Task: estimate the r²SCAN+U result for Sr<sub>6</sub>Mn<sub>3</sub>FeO<sub>14</sub> (space group Amm2) (remark: metallic, and in good metals electrons carry most of the heat).
Answer: bulk over shear modulus 1.65, longitudinal sound speed 6.92 km/s, transverse sound speed 4.01 km/s, mean sound speed 4.45 km/s, Debye temperature 575 K and minimum lattice thermal conductivity 1.6 W/(m K)

Task: estimate the r²SCAN+rVV10 result for Sr5BiAs2 (space group I4/mcm).
Answer: gap slope with pressure 23.6 meV/GPa, theoretical gap slope with log volume -0.81 eV, theoretical least direct gap slope with log volume -0.01 eV, log moment slope with log volume -0.05 and hydrostatic bulk modulus 34.3 GPa

Task: estimate the r²SCAN result for SrPdAs<sub>2</sub> (space group Cmcm).
Answer: plasma frequency 4.48 eV, rms Fermi velocity 7.57 ×10⁵ m/s, resistivity times mean free path 19.7 ×10⁻¹⁶ Ω m², lowest plasma frequency 2.47 eV, highest plasma frequency 5.76 eV and resistivity times mean free path along best axis 13.5 ×10⁻¹⁶ Ω m²

Q: What does r²SCAN give for Sc<sub>2</sub>Ni<sub>3</sub>Zn (space group P6<sub>3</sub>/mmc)?
A: The field gradient Vzz (Sc) is -0.01 ×10²¹ V/m², the field gradient Vzz (Ni) is -3.34 ×10²¹ V/m², the field gradient's asymmetry (Ni) is 0.01, the quadrupole coupling size (Ni) is 13.1 MHz, the highest NQR line (Ni) is 6.54 MHz and the field gradient Vzz (Zn) is -4.46 ×10²¹ V/m².

Q: What does r²SCAN+U+rVV10 give for Tl<sub>3</sub>Cr<sub>2</sub>Cl<sub>7</sub> (space group I4/mmm)?
A: The formation energy is -1.3 eV/atom.

Task: estimate the r²SCAN result for Y<sub>2</sub>ZnAl<sub>2</sub> (space group Immm).
Answer: permittivity at 633 nm (ε1) -4.0 and permittivity at 633 nm (ε2) 18

Task: estimate the r²SCAN result for Nb<sub>4</sub>ZnC<sub>2</sub>As (space group P-6m2).
Answer: volume 14 Å³/atom

Q: What does r²SCAN give for GaHfS (space group P4/nmm)?
A: The wavelength (dip in reflectance) is 450 nm and the reflectance (dip in reflectance) is 34 %.

Task: estimate the r²SCAN+rVV10 result for CsRbTlCl3 (space group P21/m).
Answer: mean electron effective mass 1.70 m_e

Task: estimate the r²SCAN+U result for ZnCrF<sub>5</sub> (space group C2/c).
Answer: electron mass (along c) 0.75 m_e, electron mass (normal to the bc plane) 4.5 m_e and electron mass (along b) 15 m_e

Task: estimate the r²SCAN+rVV10 result for Ba<sub>2</sub>Sr<sub>3</sub>LaTe<sub>6</sub> (space group C2/m).
Answer: volume 38 Å³/atom

Task: estimate the r²SCAN result for CsB<sub>3</sub>O<sub>5</sub> (space group P2<sub>1</sub>2<sub>1</sub>2<sub>1</sub>).
Answer: gap slope with pressure 189 meV/GPa, theoretical gap slope with log volume -5.34 eV, theoretical least direct gap slope with log volume -4.43 eV and hydrostatic bulk modulus 28.2 GPa

Q: What does r²SCAN give for Ca<sub>2</sub>GaNbO<sub>6</sub> (space group C2/m)?
A: The mean electron effective mass is 1.40 m_e.

Task: estimate the r²SCAN+SOC result for C<sub>6</sub>H<sub>8</sub>N<sub>6</sub>O<sub>4</sub> (space group P-1).
Answer: valence spin splitting 0.00 meV, valence spin splitting coefficient α 0.00 eV Å, conduction spin splitting 0.00 meV and conduction spin splitting coefficient α 0.00 eV Å

Q: What does r²SCAN give for Rb<sub>3</sub>RuO<sub>3</sub> (space group Cmcm)?
A: The hole mass (along c) is 9.0 m_e.

Task: estimate the r²SCAN+rVV10 result for K<sub>3</sub>Nd(C<sub>2</sub>O<sub>4</sub>)<sub>3</sub>·3H<sub>2</sub>O (space group P-1).
Answer: nearest neighbours (H–O) 0.97 Å, nearest neighbours (C–O) 1.24 Å, nearest neighbours (Nd–O) 2.45 Å and nearest neighbours (K–O) 2.65 Å